HSE06 hybrid DFT predicts that a sheet of Fe2Ga2S5 (space group P63/mmc) (1 layer) (remark: not the ground state) has a net magnetic moment of 0.9 μB/atom.
DFT (PBEsol) predicts that Fe_Hf in 1T-HfTe2 (space group P-3m1, #164) (1/9 substitution) (remark: doubtful: it includes the strain energy of another functional's geometry) has a substitution energy of 4.0 eV.